First-principles data

HSE06 hybrid DFT predicts that a (110) slab of tetragonal Ga2MoTi3 (P4/mmm, tetragonal) (6.8-Å-thick slab) has a work function of 4.58 eV.
r2SCAN meta-GGA gives the (001) surface of ScZr8 (I4/mmm) (4.4 Å film) a work function of 3.81 eV.
optPBE-vdW gives orthorhombic AlMo5Nb6 (Immm, orthorhombic) a density of states within about 0.4 eV of the Fermi level of 0.662 states/eV per atom.
DFT (PBEsol) predicts that a neutral cadmium vacancy (V_Cd) (site 4 of 7) in trigonal ordered Cd0.875Hg0.125S0.75Te0.25 (P3m1, trigonal) (48-atom cell, chemical potentials of the pure elements) has a defect formation energy of 1.54 eV.
HSE12s gives a (100) slab of tetragonal Ca2InIr2 (P4/mbm, tetragonal) (10.3-Å-thick slab) (remark: doubtful: it includes the strain energy of another functional's geometry) a surface energy of 1.12 J/m².
DD-RSH-CAM gives CaPb4S5 (I4/m) a computed widest gap near the Fermi level of 1.678 eV and a computed gap between filled and empty levels of 1.678 eV.
DFT (PBEsol) predicts that neutral nickel on the iron site (Ni_Fe) in tetragonal Fe4Ni3Pt (P4/mmm, tetragonal) (simulation box of 32 atoms) has a density of states within about 0.4 eV of the Fermi level of 0.848 states/eV per atom, a spin polarisation near the Fermi level of -31.00 %, a net spin moment of the cell of 49.87 μB and a largest spin moment on one atom of 2.744 μB.
PET-OMAD-S (machine-learned potential) gives neutral nitrogen on the zinc site (N_Zn) in hexagonal NTi3Zn (P6_3/mmc, hexagonal) (30-atom cell, chemical potentials of the pure elements) a defect formation energy of -0.35 eV.
DFT (PBEsol) predicts that substitutional platinum on the zinc site (Pt_Zn) in kesterite-type Cu2GeS4Zn (1 out of 5) (remark: doubtful) has a substitution energy of 2.24 eV.
r2SCAN+rVV10 gives a (11-20) slab of trigonal Ca2Cu3 (P-3m1, trigonal) (8.2-Å-thick slab) a density of states within about 0.2 eV of the Fermi level of 0.541 states/eV per atom.
DFT (PBEsol) gives tetragonal CaCu2Zn2 (I4/mmm, tetragonal) an elastic constant C33 of 102.3 GPa, an elastic constant C44 of 9.65 GPa, a Poisson's ratio (Hill average) of 0.410, a longitudinal speed of sound in a polycrystal of 3.982 km/s, a transverse speed of sound in a polycrystal of 1.552 km/s and an elastic Debye temperature of 203.8 K.
HSE06 hybrid DFT predicts that a (100) slab of tetragonal Ag2MgSiTe4 (I-42m, tetragonal) (12.6-Å-thick slab) has a computed band gap of 1.39 eV.
HSE06 hybrid DFT gives neutral zinc on the cadmium site (Zn_Cd) in monoclinic ordered Cd0.25Zn0.75S0.5Se0.5 (Pm, monoclinic) (simulation box of 32 atoms) a mean outward shift of the defect site's first shell of neighbours of -0.147 Å and a largest shift of a host atom of 0.153 Å.
r2SCAN+SOC predicts that a (100) slab of orthorhombic Ir5Pt (Cmmm, orthorhombic) (7.7-Å-thick slab) has a work function of 5.63 eV.
r2SCAN meta-GGA gives the (11-20) surface of Ti2AgAl3 (P3m1) (8.7 Å film) a work function of 3.77 eV.
PBEsol+DMFT gives tetragonal Nb4O5 (P4_2/nmc, tetragonal) a largest lasting moment of a d shell in the paramagnet of 0.071 μB and a largest instantaneous moment of a d shell of 1.576 μB.
r2SCAN meta-GGA predicts that HfRuPdGa (I-4m2) has a volume of 15.6 Å³ per atom.
DFT (PBEsol) gives a (110) slab of tetragonal AlZn3Zr4 (P4/mmm, tetragonal) (6.5-Å-thick slab) a surface energy of 1.76 J/m².
r2SCAN+D4 gives monoclinic Cl4LiTl (C2/m, monoclinic) a mean electron mass of 0.54 electron masses.
DFT (PBEsol) predicts that triclinic In4MgMnS3Se5 (P1, triclinic) has an energy of formation of -0.60 eV per atom.
r2SCAN meta-GGA gives CrRu3 (P-6m2) a density of states within about 0.2 eV of the Fermi level of 0.939 states/eV per atom and a mean Fermi velocity of 4.545 10⁵ m/s.
MGGAC gives substitutional lutetium on the tantalum site (Lu_Ta) in rhombohedral Ba2LaO6Ta (R-3, rhombohedral) (1 out of 4) (remark: doubtful: the moment doesn't fit the electron count, so bands are partly filled on this k-mesh) a net spin moment of the cell of 1.654 μB and a largest spin moment on one atom of 0.192 μB.
r2SCAN meta-GGA predicts that substitutional carbon on the nitrogen site (C_N) (site 2 of 2) in trigonal AsIn6N2P3 (P3m1, trigonal) (1 out of 8) (remark: doubtful: the moment doesn't fit the electron count, so bands are partly filled on this k-mesh) has a net spin moment of the cell of 0.669 μB and a largest spin moment on one atom of 0.077 μB.
TPSS gives orthorhombic IrTa4W3 (Pmmm, orthorhombic) a density of states within about 0.4 eV of the Fermi level of 0.526 states/eV per atom.